Simulation summary

[transition-state theory on ωB97M-V//r2SCAN+rVV10] OH-terminated amorphous SiO2 (4.1 OH nm⁻²), tricarbonyl(cycloheptatriene)molybdenum adsorbed on a full inhibitor layer of butylphosphonic acid (bound by BuPO3H2 + OH* → PC4H10O3* + H2O; 3.4 per nm²), supercell area 1.45 nm², p_gas = 10 Pa (remark: not checked against measurements; one patch of a glass that a learned potential made; the slab has a lower form; with estimated vibrations): log10 of the fractional coverage of physisorbed or chemisorbed intact molecules in equilibrium with the gas at 250 °C, not counting reactions = -8.0
[transition-state theory on r2SCAN+rVV10] amorphous Si3N4, surface groups: 4.3 NH2/nm² + 4.3 NH/nm², (dimethylamino)dimethyl(3,3,3-trifluoropropyl)silane adsorbed, supercell area 1.16 nm², p_gas = 10 Pa (remark: not checked against measurements; one patch of a glass that a learned potential made; the slab has a lower form): log10 of the fractional coverage of physisorbed or chemisorbed intact molecules in equilibrium with the gas at 250 °C, not counting reactions = -7.0